Calculations on GePtO₄ in Cmmm, No. 65 with MACE-MPA-0 (machine-learned potential) yield a wavenumber of the lowest-lying optical phonon at the Brillouin zone centre (negative if imaginary) of 74.61 cm-1.
With optB88-vdW, we obtain for KIrTe₂ (potassium iridium telluride) in P3̄m1, No. 164 a wavenumber of the lowest-lying optical phonon at the Brillouin zone centre (negative if imaginary) of 100.2 cm-1.
Calculations on FePtNi₁₀ intermetallic in C2/m, No. 12 (-2.4% uniaxial strain along [010]) with SevenNet-0 (machine-learned potential) yield a wavenumber of the lowest-lying optical phonon at the Brillouin zone centre (negative if imaginary) of 86.89 cm-1.
With Stillinger-Weber (force field), we obtain for CdHgSeTe in R3m, No. 160 (+3% biaxial strain in the (0001) plane) a wavenumber of the lowest-lying optical phonon at the Brillouin zone centre (negative if imaginary) of 32.78 cm-1.